Computed values

Task: estimate the DD-r2SCAN result for hydrogen in an interstitial position paired with an yttrium atom occupying a zirconium lattice site (Hᵢ–Y(Zr)) in ordered Hf₀.₅Zr₀.₅O₂ (No. 7) (spin-polarized, total moment 1 μB at charge state -1 and 0 μB at charge state -2, not the lowest-energy structure but a metastable one at charge state -1) (remark: one charge is never the lowest (negative U); such values missed their lab check).
Answer: E(q = -1, Req of q = -2) − E(q = -1, Req of q = -1) 1.87 eV, HR factor, q = -1, starting at the q = -2 geometry 69, effective mode energy in charge state -1, one-dimensional -1/-2 configuration coordinate 24 meV, E(q = -2, Req of q = -1) − E(q = -2, Req of q = -2) 2.55 eV, HR factor, q = -2, starting at the q = -1 geometry 73 and effective mode energy in charge state -2, one-dimensional -1/-2 configuration coordinate 32 meV

Task: estimate the LDA on r2SCAN+rVV10 geometries result for a tetragonal P4mm PbTiO₃(001) slab between two VN(001) contacts held at the same potential (16 cation planes, TiO₂-terminated bottom and PbO-terminated top, rock-salt VN electrodes strained to the film, abrupt single-domain model) (remark: not checked against measurements; the electrode is strained by up to 5.3%).
Answer: areal energy difference ΔE/A (polarised up minus polarised down) 0.40 J m-2

Task: estimate the r2SCAN molecular dynamics result for a recoiling B atom in BN (F-43m) (bonded to 4 N, 184-atom cell at 0 K, kicked about 3° off [111], 3° from pointing at a bonded neighbour, on a line that passes 0.1 Å from the N atom 1.6 Å ahead, one trajectory after a recoil of 39.1 eV).
Answer: distance of the primary knock-on atom (PKA) from its initial position at 23.12 fs 0.52 Å, distance of the primary knock-on atom (PKA) from its initial position at 35.03 fs 0.71 Å, distance of the primary knock-on atom (PKA) from its initial position at 51.66 fs 0.05 Å, distance of the primary knock-on atom (PKA) from its initial position at 78.57 fs 0.29 Å and distance of the primary knock-on atom (PKA) from its initial position at 114.45 fs 0.04 Å

Task: estimate the rev-vdW-DF2 result for the AcBbA BcCaB → AcBbA CaAbC slide of an α-In₂Se₃-type In₂S₃ bilayer, upper layer fourfold side down, lower fourfold side up (anion sites in capitals, lowest plane first, at a biaxial strain of -2%) (remark: not checked against measurements).
Answer: monolayer C11^2D 85.8 N/m and monolayer C12^2D 36.1 N/m